Simulation summary

Task: estimate the the study of doping limits (r2SCAN, against HSE06's band edges) result for Mg5InGa6Al3Te20 in No. 5.
Answer: p-type doping limit relative to the valence band maximum 0.82 eV, n-type pinning energy below the CBM 0.77 eV and lesser of the p-type doping limit above EV and the n-type doping limit below EC 0.77 eV

Task: estimate the r2SCAN result for Zr5PtSb3 in No. 193.
Answer: volume 21.3 Å³/atom

Q: What does r2SCAN give for the (201) surface of ScNiIn in Pmma (no spin)?
A: The vacuum work function is 3.82 eV.

Task: estimate the r2SCAN result for Fr3WAsSe3 in No. 62.
Answer: crystallographic density Dx 5.79 g cm⁻³ and energy above the convex hull of competing phases -20 meV atom⁻¹